With rev-vdW-DF2, we obtain for the TaN(10-11) surface reaction Ta(NH2)I* → Ta(NH2)* + I* (ε phase, N-terminated slab) a Ta-I distance in the transition state (breaking bond) of 3.60 Å, a magnitude of the transition state's imaginary frequency (rigid slab) of 25 cm-1, a net Bader charge on the adsorbate in the transition state of 0.26 e and a zero-point correction to the forward barrier of -0.02 eV. Calculations on the conversion of adsorbed TaI5 and adsorbed AlH3 into adsorbed AlH3I and adsorbed TaI4 on Al-terminated Al3Ta(110) with rev-vdW-DF2 (remark: further bonds break past the saddle) yield a Ta-I distance in the transition state (breaking bond) of 3.45 Å, a I-Al distance in the transition state (forming bond) of 3.12 Å, a magnitude of the transition state's imaginary frequency (rigid slab) of 59 cm-1, a net Bader charge on the adsorbate in the transition state of -2.65 e and a zero-point correction to the forward barrier of -0.05 eV.